Task: estimate the r2SCAN meta-GGA result for CuZnGaSe3 (space group Cm, No. 8).
Answer: formation energy -0.65 eV per atom

Q: What does r2SCAN meta-GGA give for V2Ni2PtPd (space group Pmm2) (-1.5% biaxial strain in the (100) plane)?
A: The lowest optical phonon at the zone centre (negative if imaginary) is 78.75 cm⁻¹.

Q: What does TM give for AlNbO4 (aluminum orthoniobate) (space group Cmmm, No. 65) (-1% biaxial strain in the (100) plane)?
A: The calculated smallest direct gap is 1.393 eV.

Q: What does SCAN give for La3MnSb (space group P4mm, No. 99)?
A: The formation energy is -0.44 eV per atom.

Task: estimate the TPSS result for BaSI (space group Immm, No. 71).
Answer: formation energy -1.76 eV per atom

Task: estimate the DFT (PBEsol) result for VRh (space group P2/m, No. 10).
Answer: lowest optical phonon at the zone centre (negative if imaginary) 115.2 cm⁻¹

Task: estimate the HSE06 hybrid DFT result for V2Ir3Si (space group P4/mmm, No. 123).
Answer: density of states within about 0.2 eV of the Fermi level 0.442 states/eV per atom

Task: estimate the r2SCAN meta-GGA result for wurtzite MgSe (space group P63mc) (+2.4% biaxial strain in the (11-20) plane).
Answer: strain normal to the (11-20) plane -2.171 %

Q: What does DFT (PBEsol) give for NaHgPS4 (space group I-4, No. 82)?
A: The volume is 26.3 Å³ per atom.

Q: What does HSE06 hybrid DFT give for TaVNi6 (space group Cmmm, No. 65)?
A: The volume is 11.4 Å³ per atom.

Task: estimate the HSE06 hybrid DFT result for MnPd2PtO6 (space group Cmmm, No. 65) (+0.75% biaxial strain in the (001) plane).
Answer: volume 11.2 Å³ per atom

Task: estimate the r2SCAN meta-GGA result for Cs2PdF6 (space group P-3m1, No. 164) (at 5 GPa).
Answer: static dielectric constant 4.9

Q: What does r2SCAN meta-GGA give for PdSe5 (space group P2/m)?
A: The volume is 22.5 Å³ per atom.

Task: estimate the r2SCAN+D3(BJ) result for ordered Mg0.4Zn0.6Se (space group R3m, No. 160) (on the lattice of Mg2Zn3S5).
Answer: mean electronic relative permittivity 5.453, long-wavelength refractive index (mean over directions) 2.335 and birefringence (extraordinary less ordinary index) -0.033

Q: What does r2SCAN meta-GGA give for L12 TaCo3 (space group Pm-3m, No. 221) (+1.6% biaxial strain in the (111) plane)?
A: The density of states within about 0.2 eV of the Fermi level is 0.717 states/eV per atom, the mean Fermi velocity is 2.895 10⁵ m/s, the energy relative to the unstrained cell is 10.59 meV/atom and the mean in-plane stress, positive in tension is 8.737 GPa.

Q: What does DFT (PBEsol) give for InAl4P3N2 (space group R3m, No. 160)?
A: The lowest optical phonon at the zone centre (negative if imaginary) is 46.37 cm⁻¹.

Task: estimate the r2SCAN meta-GGA result for ordered Sr0.25Ca0.75S (space group P4/mmm, No. 123) (+1.5% uniaxial strain along [110]).
Answer: lowest optical phonon at the zone centre (negative if imaginary) 74.50 cm⁻¹, mean electronic relative permittivity 4.483 and long-wavelength refractive index (mean over directions) 2.117

Task: estimate the PET-OMat-S (machine-learned potential) result for MgIn2SnN4 (space group I-42m, No. 121).
Answer: shear modulus (Hill average) 59.68 GPa, Young's modulus (Hill average) 153.3 GPa, elastic constant C11 164.7 GPa, elastic constant C12 93.65 GPa, elastic constant C13 95.90 GPa and elastic constant C33 164.4 GPa

Task: estimate the HSE06+D3(BJ) result for Nb4C2SeSTe2 (space group Cm, No. 8).
Answer: density of states within about 0.2 eV of the Fermi level 0.101 states/eV per atom

Task: estimate the SevenNet-l3i5 (machine-learned potential) result for Al3Ni2 (space group Cmmm, No. 65).
Answer: lowest optical phonon at the zone centre (negative if imaginary) 127.0 cm⁻¹

Task: estimate the r2SCAN meta-GGA result for Sr6SnGeO2 (space group Fm-3m, No. 225).
Answer: density 4.696 g/cm³, mean distance to the nearest neighbour 2.760 Å, lattice constant a 10.19 Å, mean distance from Sn to its 12 nearest neighbours 3.604 Å and mean distance from Ge to its 12 nearest neighbours 3.604 Å

As measured, Ga2O3 (C2/m) has a band gap of 4.8 eV (approximate).
Task: estimate the GW (G₀W₀@PBE) result for Ga2O3 (gallia) (space group R3m, No. 160).
Answer: calculated band gap 3.51 eV

Task: estimate the DFT (PBEsol) result for AuSn2In (space group I-4m2, No. 119) (on the lattice of AuAg2In) (remark: without LO-TO splitting).
Answer: highest zone-center phonon 219 cm⁻¹

Task: estimate the PET-MAD-S 1.6 (machine-learned potential) result for ordered InAs0.5Sb0.5 (space group R3m, No. 160).
Answer: lowest optical phonon at the zone centre (negative if imaginary) 31.45 cm⁻¹

Q: What does DFT (PBEsol) give for TiRuIrSn (space group I-4m2, No. 119)?
A: The lattice constant a is 4.198 Å, the lattice constant c is 6.970 Å, the density is 12.43 g/cm³ and the mean distance to the nearest neighbour is 2.728 Å.

Q: What does SevenNet-0 (machine-learned potential) give for ScZrP2 (space group P4/mmm, No. 123)?
A: The lowest optical phonon at the zone centre (negative if imaginary) is 102.5 cm⁻¹.

Task: estimate the PBEsol+DMFT result for Nb5Mn (space group P4/mmm).
Answer: largest lasting moment of a d shell in the paramagnet 0.321 μB, largest instantaneous moment of a d shell 2.002 μB and mass enhancement of the quasiparticles 1.175

Task: estimate the r2SCAN meta-GGA result for NaInGeO4 (space group I-4, No. 82).
Answer: bulk modulus 49 GPa

Task: estimate the AM05 result for Rb3KN4F2 (space group Cm).
Answer: density of states within about 0.4 eV of the Fermi level 0.414 states/eV per atom

Q: What does DD-r2SCANH give for ZrSHCl (space group R3m, No. 160) (+2.4% uniaxial strain along [1-100])?
A: The calculated smallest direct gap is 3.349 eV.

Q: What does DFT (PBEsol) give for CuSnAsTe (space group R3m, No. 160)?
A: The formation energy is -0.07 eV per atom.

Task: estimate the HSE06 hybrid DFT result for Sn3HgPb2S6 (space group P-31m, No. 162).
Answer: formation energy -0.29 eV per atom